DFT results

* tetragonal intermetallic Sr4ZnIn [P4/mmm, No. 123]: r²SCAN (remark: metallic, and in good metals electrons carry most of the heat) electronic thermal conductivity from the Wiedemann–Franz law at 300 K 17 W/(m·K), ratio of bulk to shear moduli (K/G) 1.47, speed of sound (longitudinal) 3.14 km/s, transverse speed of sound 1.87 km/s, average sound velocity 2.07 km/s, Θ_D 182 K, κ_ph,min 0.33 W/(m·K)
* monoclinic LiGeSbO5 [C2/c, No. 15]: r²SCAN hole effective mass at 4° from [101] 2.0 m₀, hole effective mass at 12° from [10−1] 4.0 m₀, b-axis hole effective mass 5.0 m₀
* monoclinic intermetallic Sc2AgSn3 [C2/c, No. 15]: r²SCAN CIE L* 82, CIELAB red-green coordinate a* -1, CIELAB b* 2, C* (CIELAB color) 2
* tetragonal cesium indium germanide CsInGe [P4/nmm, No. 129]: r²SCAN In NQCC (absolute value) 83.6 MHz, highest nuclear quadrupole resonance frequency of indium 13.9 MHz, principal component of the electric field gradient at the germanium site -4.10 ×10²¹ V/m², Ge quadrupolar asymmetry parameter η_Q 0.00, Ge NQCC (absolute value) 19.5 MHz, highest nuclear quadrupole resonance frequency of germanium 3.24 MHz
* C5H9N3O [P21/c]: HSE06 calculated band gap 5.48 eV
* Sr4Zn [I4/mmm]: r²SCAN calculated band gap 0.00 eV
* rhombohedral Li7N2I [R3m, No. 160]: r²SCAN average Bader volume per Li atom 3.6 Å³, average Bader volume per N atom 29.1 Å³, average Bader volume per I atom 54.0 Å³
* Ba4Ni3C5 [C2/m]: r²SCAN CIE L* 65, CIELAB red-green coordinate a* 0.00, CIELAB b* 3, C* (CIELAB color) 3